Calculated properties

PBEsol + spin-orbit coupling gives Co3 Ge2 Sn1 (space group P6/mmm, No. 191) a temperature coefficient of resistivity at room temperature of 0.36 % per K, a resistivity ρ at T = 77 K of 1.4 μΩ cm, a 8 nm wire resistivity at room temperature along the best of three axes of 5.3 μΩ cm, a current-weighted electron mean free path at room temperature of 12 nm, a Drude scattering time τ at room temperature of 22 fs and an electronic heat conductivity λe at room temperature by the Wiedemann–Franz–Lorenz law of 81 W/m-K.
r²SCAN + spin-orbit coupling gives holes in Sr4SnO6 (space group R-3c) (remark: The holes are so heavy that they may hop rather than move in bands, which the calculation assumes) a thermoelectric power at 900 K and a carrier density of 1e+18 cm⁻³ of 886 μV/K, a thermoelectric power at 900 K and a carrier density of 1e+19 cm⁻³ of 688 μV/K, a thermoelectric power at 900 K and a carrier density of 1e+20 cm⁻³ of 490 μV/K and a thermoelectric power at 900 K and a carrier density of 1e+21 cm⁻³ of 291 μV/K.
DFT (r2SCAN) predicts that zinc nitride (space group Ia-3, No. 206) has a rate of change of the top mode's frequency with pressure of 5.5 cm-1/GPa, a γi of the highest-frequency mode of 1.49, a minimum mode Grüneisen parameter for frequencies at or above 50 cm-1 of 0.3 and a bulk modulus of elasticity of 152 GPa.
HSE06 + spin-orbit coupling predicts that n-type conduction in chalcopyrite InGaP2 (space group I-42d, No. 122) has a thermoelectric power at 600 K and a carrier density of 1e+18 cm⁻³ of -324 μV/K, a thermoelectric power at 600 K and a carrier density of 1e+19 cm⁻³ of -169 μV/K and a thermoelectric power at 600 K and a carrier density of 1e+20 cm⁻³ of -162 μV/K.
DFT (r2SCAN) predicts that Ba5(BO3)3F (space group Pnma) (remark: without LO-TO splitting) has a top zone-centre optical mode of 1296 cm⁻¹.
r²SCAN+U gives Ba3HfV2O9 (space group C2) (at 600 K) a median mean free path of heat carriers of 18 nm, a median heat-carrier speed of 3.0 km s⁻¹ and a median τph (heat carriers) of 5.3 ps.
r²SCAN+rVV10 gives RbCdCl3 (space group Pnma) (at 300 K) an intragrain lattice thermal conductivity along a for a grain size of 100 nm of 0.61 W/m-K, a b-axis lattice thermal conductivity of a single 100 nm grain of 1.1 W/m-K and a grain-interior phonon thermal conductivity parallel to c at 100 nm grain size of 0.56 W/m-K.
r²SCAN+U gives manganese carbonate (space group P2/c, No. 13) (at 600 kelvin) a phonon frequency below which 50% of the heat is carried of 72 cm⁻¹ and a phonon frequency below which 90% of the heat is carried of 255 cm⁻¹.
r²SCAN + spin-orbit coupling predicts that As2 S1 Se2 (space group R-3m, No. 166) (remark: The undoped crystal's own electrons and holes change the coefficient by 10 μV/K or more up to 10¹⁸ per cm³ at 600 K and up to 10¹⁹ at 900 K, and the second set's often at heavier doping and lower temperature too. Those values hang on the gap, and on giving electrons and holes the same relaxation time. r2SCAN usually makes a gap too narrow. HSE06 gives these bands a gap of 0.80 eV) has an intrinsic charge-carrier density (ni, 300 K) of 1.1e+14 cm⁻³, an intrinsic charge-carrier density (ni, 600 K) of 1.4e+17 cm⁻³ and an intrinsic charge-carrier density (ni, 900 K) of 2.5e+18 cm⁻³.
DFT (r2SCAN) gives Co1 Cr4 Mn1 S8 (space group F-43m, No. 216) (at 300 kelvin) a cubic anharmonicity of the forces at classical thermal amplitudes as a percentage of the harmonic term of 16, a four-phonon percentage of the total scattering rate of heat-carrying phonons of 4 and a percentage of lattice thermal conductivity from wave-like tunnelling of 1.
DFT (r2SCAN) gives stillwellite-type barium borophosphate (remark: signs depend on the cell's orientation) a piezoelectric stress coefficient e11 of 0.10 C/m2 and a piezoelectric stress coefficient e14 of 0.16 C/m2.
DFT (r2SCAN) gives Ge1 Pt1 Se1 (space group Pca2_1, No. 29) (at 600 kelvin) a phonon frequency below which 50% of the heat is carried of 58 cm⁻¹ and a phonon frequency below which 90% of the heat is carried of 109 cm⁻¹.